DFT results

PaPt$_{2}$Zn (R$\bar{3}$m) | r2SCAN | states at the Fermi level 0.91 per eV per atom
Pt1 Se5 V1 (Cmcm, no. 63) | r2SCAN+rVV10 | states at the Fermi level 0.21 per eV per atom
EuAu$_{2}$Cl$_{8}$ (I422) | r2SCAN+rVV10 | states at the Fermi level 0.55 per eV per atom
Ca$_{2}$LaNi$_{2}$Pt$_{7}$ (R$\bar{3}$m) | r2SCAN | states at the Fermi level 0.50 per eV per atom
Na4Pb (I4/m) | r2SCAN | states at the Fermi level 0.22 per eV per atom
Sr$_{7}$Bi$_{3}$N$_{2}$ (Cmmm) | r2SCAN+rVV10 | states at the Fermi level 0.50 per eV per atom
Mg$_{5}$Pt$_{4}$In (P4/mmm) | r2SCAN | states at the Fermi level 0.22 per eV per atom
CoMn$_{2}$Ti$_{2}$S$_{8}$ (C2/m) | r2SCAN | states at the Fermi level 0.25 per eV per atom